| Formula | Case | Functional | Crystal volume per cation-sublattice site [Å³] | Average in-plane stress (positive = tensile, negative = compressive) [GPa] |
|---|---|---|---|---|
| Pbca-HfO2 (antipolar orthorhombic polymorph) | lattice-matched to the polar phase's (111) plane under +3% biaxial strain, in its own preferred orientation by energy | r2SCAN+rVV10 | 34.12 | 11.9 |